Computed values

The 193Ir Mössbauer resonance in In7Ir2Y in I4/mmm, #139 was studied in r2SCAN meta-GGA, where its Ir quadrupole splitting equals -0.65 mm/s, its zz component of the Ir electric-field-gradient tensor in its principal axis system equals -4.22 ×10²¹ V/m² and its EFG asymmetry parameter η at the Ir site equals 0.00.
Within r2SCAN+rVV10, SnP2Se3S3 in R3 is found to have a per-axis rms displacement of Sn atoms from equilibrium at 298 K of 0.109 angstrom, a per-axis rms displacement of P atoms from equilibrium at 298 K of 0.101 angstrom, a per-axis rms displacement of Se atoms from equilibrium at 298 K of 0.122 angstrom and a per-axis rms displacement of S atoms from equilibrium at 298 K of 0.120 angstrom.
A Zn-on-Cd antisite defect in ZnCd2O3 in Imm2, #44 (in the growth that favours it most) was studied in r2SCAN with HSE06 band edges, where its formation energy ΔE_f with the Fermi level at the center of the bandgap equals 0.00 eV.
Within HSE06 with spin–orbit coupling, CaSr4Te5 in I4/mmm, #139 is found to have an intrinsic a-axis conductivity normalised by the relaxation time τ at 900 K of 1.7e-05 ×10¹⁸ per Ω m s and a c-axis electrical conductivity per relaxation time σ/τ of the undoped material at 900 K of 1.3e-05 ×10¹⁸ per Ω m s.